DFT results

- ScAl7N8 (space group Cm), Bi on Al's site, an ordered alloy, on the 2a site with 4 N neighbours at a mean 1.91 Å: HSE06 hybrid DFT distance from the Bi atom to its nearest neighbour, N (charge +2) 2.06 Å, displacement of the Bi atom from the lattice site (charge +2) 0.03 Å, distance from the Bi atom to its nearest neighbour, N (charge +1) 2.14 Å, displacement of the Bi atom from the lattice site (charge +1) 0.05 Å, distance from the Bi atom to its nearest neighbour, N (charge 0) 2.19 Å, displacement of the Bi atom from the lattice site (charge 0) 0.04 Å